Calculated properties

r²SCAN gives Sr2YRuO6 (space group C2/m) an onset of the high-absorption region (α ≥ 10/μm) of 2.306 eV, an optical reflectance for 589 nm light of 23.14 %, a refractive index at 589 nm of 2.849, a 589 nm extinction coefficient of 0.110, a refractive index at 193 nm of 2.165 and a 193 nm extinction coefficient of 0.939.
HSE06 gives Mg2Ta2O7 (space group C2/m) an onset of the high-absorption region (α ≥ 10/μm) of 6.091 eV, an optical reflectance for 589 nm light of 8.926 %, a refractive index at 589 nm of 1.852, a 589 nm extinction coefficient of 0.000, a refractive index at 193 nm of 2.535 and a 193 nm extinction coefficient of 0.457.
PBEsol predicts that ordered Mg0.2Cd0.4Zn0.4O (space group I-4m2) (+0.8% (001) biaxial strain) has an onset of the high-absorption region (α ≥ 10/μm) of 2.124 eV, an optical reflectance for 589 nm light of 14.44 %, a refractive index at 589 nm of 2.094, a 589 nm extinction coefficient of 0.466, a refractive index at 193 nm of 1.998 and a 193 nm extinction coefficient of 0.633.
PBEsol predicts that SiO2 (space group P6322) (-1.6% [11-20] uniaxial strain) has an onset of the high-absorption region (α ≥ 10/μm) of 7.712 eV, an optical reflectance for 589 nm light of 4.093 %, a refractive index at 589 nm of 1.507, a 589 nm extinction coefficient of 0.000, a refractive index at 193 nm of 1.681 and a 193 nm extinction coefficient of 0.003. In experiments on unstrained SiO2 (quartz, P3121), the refractive index is 1.544 (at 589 nm, birefringent).
HSE06 predicts that Yb4P2O (space group I4/mmm) has an onset of the high-absorption region (α ≥ 10/μm) of 2.962 eV, an optical reflectance for 589 nm light of 24.00 %, a refractive index at 589 nm of 2.920, a 589 nm extinction coefficient of 0.048, a refractive index at 193 nm of 1.944 and a 193 nm extinction coefficient of 1.739.
r²SCANh gives Ca4HfPtO8 (space group P2/m) (-4.5% (010) biaxial strain) an onset of the high-absorption region (α ≥ 10/μm) of 4.072 eV, an optical reflectance for 589 nm light of 13.67 %, a refractive index at 589 nm of 2.173, a 589 nm extinction coefficient of 0.002, a refractive index at 193 nm of 2.016 and a 193 nm extinction coefficient of 0.893.
rev-vdW-DF2 predicts that GaBr2 (space group C2/m) (at p = 3 GPa) has an onset of the high-absorption region (α ≥ 10/μm) of 2.700 eV, an optical reflectance for 589 nm light of 20.82 %, a refractive index at 589 nm of 2.678, a 589 nm extinction coefficient of 0.022, a refractive index at 193 nm of 2.058 and a 193 nm extinction coefficient of 1.374.
rev-vdW-DF2 gives SeO2 (space group Pmc21) (+1.5% biaxial strain in the (100) plane) (remark: doubtful: it relaxed to a cell whose proportions differ from the given one's by over 8%) an onset of the high-absorption region (α ≥ 10/μm) of 3.816 eV, an optical reflectance for 589 nm light of 16.19 %, a refractive index at 589 nm of 2.347, a 589 nm extinction coefficient of 0.000, a refractive index at 193 nm of 1.729 and a 193 nm extinction coefficient of 1.559. Measurements on unstrained SeO2 (P42/mbc) find a refractive index of 1.76 (at 589 nm).